Calculated properties

crystal, space group, case, expt., functional, result
Sc2InN3, P-3m1, +3% biaxial strain in the (0001) plane ({111} of the parent cubic lattice), -, DFT-LDA, a 3.287 angstrom; unit cell dimension c 7.567 angstrom
cadmium aluminate (CdAl2O4), I41/amd, "Li replacing Cd (Li_Cd), 1 out of 4", -, GGA-PBE, a 5.931 angstrom; unit cell dimension c 8.395 angstrom; average distance from the dopant site to its 4 nearest neighbors 2.017 angstrom; lattice volume change on a per-atom basis -3.027 %
NbWS4, P-3m1, "In replacing W (In_W), with 16.7% indium", -, PBE+D3(BJ), a 3.270 angstrom; unit cell dimension c 23.89 angstrom; average distance from the dopant site to its 6 nearest neighbors 2.623 angstrom; lattice volume change on a per-atom basis 2.414 %
MgCdHgS3, P3m1, -, -, r²SCAN, a 4.124 angstrom; unit cell dimension c 10.06 angstrom
RuRhAl2, P4/mmm, -, -, r²SCAN, a 4.205 angstrom; unit cell dimension c 2.984 angstrom
HfZrC2, P4/mmm, "Ti replacing Zr (Ti_Zr), 1 out of 8", -, GGA-PBEsol, a 3.265 angstrom; unit cell dimension c 4.619 angstrom; average distance from the dopant site to its 6 nearest neighbors 2.259 angstrom; lattice volume change on a per-atom basis -1.302 %
RuNiGeSi, P21, -, -, GGA-PBE, a 4.681 angstrom; lattice parameter b 4.682 angstrom; unit cell dimension c 4.765 angstrom; mass per unit volume 8.284 g cm⁻³; mean nearest-neighbour distance 2.419 angstrom; lattice angle β of the conventional cell 90.37 deg
Pt3Ni3Al2, Pmmm, "ε_biaxial = +2.4%, strain plane (001)", -, GGA-PBE, a 3.729 angstrom; lattice parameter b 3.930 angstrom; unit cell dimension c 7.377 angstrom
rutile ZnF2, P42/mnm, "Au substituting for Zn, 1 in 8", -, r²SCAN, a 4.736 angstrom; unit cell dimension c 3.224 angstrom; average distance from the dopant site to its 6 nearest neighbors 2.253 angstrom; lattice volume change on a per-atom basis 4.037 %
W2S3Se, Pmm2, -, -, r2SCAN+D3(BJ), a 3.201 angstrom; lattice parameter b 12.60 angstrom; unit cell dimension c 5.540 angstrom
K3Na2Cl5, Immm, -, -, GGA-PBEsol, a 4.180 angstrom; lattice parameter b 6.074 angstrom; unit cell dimension c 21.33 angstrom; mass per unit volume 2.088 g cm⁻³; mean nearest-neighbour distance 2.907 angstrom; shortest interatomic distance d_min 2.787 angstrom
barium monoferrite (BaFe2S4), I4/m, -, "a = 7.678, c = 5.292 Å (β)", GGA-PBE, a 7.757 angstrom; unit cell dimension c 5.214 angstrom
TaMoS4, P-3m1, "Sb replacing S (Sb_S) (site 1 of 4), 1 out of 24", -, PBE+D3(BJ), a 3.208 angstrom; unit cell dimension c 24.33 angstrom; average distance from the dopant site to its 3 nearest neighbors 2.999 angstrom; lattice volume change on a per-atom basis 0.214 %
Nb3RuN4, P3m1, "Sn replacing Nb (Sn_Nb) (site 1 of 3), 16.7% Sn doping, -0.75% biaxial strain in the (0001) plane", -, GGA-PBEsol, a 3.082 angstrom; unit cell dimension c 10.92 angstrom; average distance from the dopant site to its 6 nearest neighbors 2.908 angstrom; lattice volume change on a per-atom basis 7.743 %
Sn4S7Se, R3m, "As replacing S (As_S) (site 2 of 3), 1 out of 14", -, DFT-LDA, a 7.314 angstrom; unit cell dimension c 17.79 angstrom; average distance from the dopant site to its 3 nearest neighbors 2.708 angstrom; lattice volume change on a per-atom basis 0.093 %
germanium diselenide (GeSe2), Fdd2, -, GeSe2 (amorphous): density = 4.16 g/cm³ (293 K), GGA-PBE, a 11.75 angstrom; lattice parameter b 24.20 angstrom; unit cell dimension c 8.636 angstrom; mass per unit volume 3.742 g cm⁻³; mean nearest-neighbour distance 2.397 angstrom; avg. distance from Se to its 2 NNs 2.400 angstrom
Li2NbBiO6, R3, "Ti replacing Nb (Ti_Nb), 1 out of 4", -, GGA-PBE, a 5.379 angstrom; unit cell dimension c 14.57 angstrom; average distance from the dopant site to its 6 nearest neighbors 2.003 angstrom; lattice volume change on a per-atom basis -1.060 %
tetragonal scheelite BVO, -, "Ge replacing Bi (Ge_Bi), 1 out of 4", -, r²SCAN, a 5.084 angstrom; unit cell dimension c 11.71 angstrom; average distance from the dopant site to its 8 nearest neighbors 2.488 angstrom; lattice volume change on a per-atom basis -0.710 %
chalcopyrite copper indium sulfide, I-42d, "Sn replacing In (Sn_In), 1 out of 8", -, r²SCAN, a 5.537 angstrom; unit cell dimension c 11.17 angstrom; average distance from the dopant site to its 4 nearest neighbors 2.598 angstrom; lattice volume change on a per-atom basis 0.903 %
MgCd2Se3, P21, -, -, r²SCAN, a 4.303 angstrom; lattice parameter b 6.995 angstrom; unit cell dimension c 11.36 angstrom
zinc-blende GaSb, F-43m, -, "a = 6.095 Å (diamond-like), density = 5.619 g/cm³ (sphalerite)", DFT-LDA, a 6.048 angstrom; mass per unit volume 5.750 g cm⁻³; mean nearest-neighbour distance 2.619 angstrom; shortest interatomic distance d_min 2.619 angstrom
Mg2Hg2SeS3, Fmm2, "Br substituting for S (site 1 of 2), 1 in 12", -, r²SCAN, a 8.316 angstrom; lattice parameter b 8.498 angstrom; unit cell dimension c 11.67 angstrom; average distance from the dopant site to its 4 nearest neighbors 2.914 angstrom; lattice volume change on a per-atom basis 2.671 %
LaFeSi, P4/nmm, "Zn substituting for Fe, 1 in 8", -, GGA-PBEsol, a 4.041 angstrom; unit cell dimension c 7.101 angstrom; average distance from the dopant site to its 4 nearest neighbors 2.447 angstrom; lattice volume change on a per-atom basis 0.720 %
Hf5ZrN6, C2/m, -, -, r²SCAN, a 13.95 angstrom; lattice parameter b 3.194 angstrom; unit cell dimension c 6.411 angstrom; mass per unit volume 12.76 g cm⁻³; mean nearest-neighbour distance 2.243 angstrom; lattice angle β of the conventional cell 103.3 deg